formula & symmetry & case & theory & remark & result \\
\hline
Pb2AlNbO6 & Fm-3m & - & HSE & - & V/N 12.0 Å³ per atom \\
C6H5N3OS & P21 & at 6 GPa & r2SCAN+D3(BJ) & - & computed electronic band gap 2.24 eV \\
rhombohedral graphite (C) & R-3m & -0.75% uniaxial strain along [11-20] & r2SCAN+rVV10 & - & E_strained − E_unstrained 1.728 meV/atom; applied uniaxial stress (σ > 0 for tension) -8.184 GPa \\
CaSnO3 & R-3 & - & PBEsol+D3(BJ) & doubtful & harmonic average of the effective mass of holes over crystal directions 2.309 m_0 \\
alpha-CO & P213 & - & LDA & - & computed minimum direct band gap 5.723 eV \\
SmMn2Sn2 & I4/mmm & - & HSE & - & V/N 25.6 Å³ per atom \\
WRu4NiAl2 & R-3m & -1.2% (10-10) biaxial strain & PET-OMAD-S (machine-learned potential) & - & V/N 13.1 Å³ per atom \\
Cs2FeBrF6 & I4/mmm & - & HSE & - & magnetic moment 0.50 Bohr magnetons per atom \\
Cs2TeCl4Br2 & I4/mmm & - & OFR2 & - & ΔE_f -1.41 eV atom⁻¹ \\
NaHg2GaS4 & Ama2 & - & r²SCAN & doubtful: it includes the strain energy of another functional's geometry & ΔE_f -0.65 eV atom⁻¹ \\
AlAgMo2O8 & P-3m1 & - & GGA-PBEsol & - & ε(0) 9.1 \\
chalcopyrite CuBSe2 & I-42d & -0.5% biaxial strain in the (100) plane & HSE & - & computed minimum direct band gap 2.377 eV; optical transition energy (median) 6.320 eV; E_strained − E_unstrained 0.438 meV/atom; mean biaxial stress (tension positive) -0.748 GPa \\
C28H24N2O4S4 & P-1 & at 0.5 GPa & PBEsol+D3(BJ) & - & electron effective mass 2.12 m_0 \\
Ge3Bi2Te6 & R3m & at 4 GPa & r2SCAN+rVV10 & - & density of states within about 0.4 eV of the Fermi energy 0.253 states/eV per atom \\
PtAg3Cu4 & Pmm2 & - & EAM (force field) & - & VRH shear modulus G 35.22 GPa; Hill Young's modulus E_H 96.40 GPa; Poisson's ratio (Hill) 0.369; longitudinal acoustic velocity (polycrystalline average) 3.890 km s⁻¹; speed of sound (shear waves, polycrystal) 1.774 km s⁻¹; Debye temperature from elastic constants 245.1 K \\
Mg4ZnTe5 & R-3m & - & GGA-PBEsol & - & V/N 25.2 Å³ per atom \\